A Mg dopant on an Al site (MgAl) in Al3Sc in Pm-3m was studied in DFT-PBEsol (remark: not checked against measurements), where its formation energy relative to the most stable Mg site in the extreme Al-rich limit, where a native defect has zero formation energy equals 0.84 eV, its formation energy relative to the most stable Mg site in the extreme Sc-rich limit, where a native defect has zero formation energy equals 0.00 eV and its relative formation energy of Mg (most stable site = 0) at chemical potentials midway between the two limits equals 0.00 eV.

A Mg dopant on an Al site (MgAl) in Ru2Al3 in I4/mmm (aluminum site at Wyckoff position 4e) was studied in DFT-PBEsol (remark: not checked against measurements), where its formation energy relative to the most stable Mg site in the extreme Ru-rich limit, where a native defect has zero formation energy equals 0.00 eV, its formation energy relative to the most stable Mg site in the extreme Al-rich limit, where a native defect has zero formation energy equals 0.90 eV and its relative formation energy of Mg (most stable site = 0) at chemical potentials midway between the two limits equals 0.00 eV.